PbSn(BO3)2 (space group R-3) was studied in hybrid DFT (HSE06), where its κ_L along the highest-κ_L direction (BTE, HSE06, 300 K) equals 4.88 W/m-K.
MoNi3 (space group Pmmn) was studied in DFT (r2SCAN), where its root-mean-square Fermi speed ⟨v_F²⟩^(1/2) equals 2.94 10⁵ m/s, its plasma frequency for light polarized along a equals 2.74 eV, its ω_p,b equals 5.69 eV and its intraband plasma frequency for c-axis polarisation equals 2.40 eV.
CaBiTaO5 (space group P2_1) (gap: HSE06, wavelength: 589, thickness: 500) was studied in r²SCAN with independent particles and HSE06's gap, where its polarization anisotropy of the absorption onset equals 0.13 eV, its α at λ = 589 nm equals 0.00 per μm, its theoretical maximum solar cell efficiency for a film 500 nm thick equals 0.0 %, its ion-clamped dielectric constant within the independent-particle approximation (IPA) equals 4.60 and its Abbe number equals 25.7.
Within DFT (r2SCAN), LiSbO3 (space group R-3) is found to have a bulk modulus B of 81 GPa.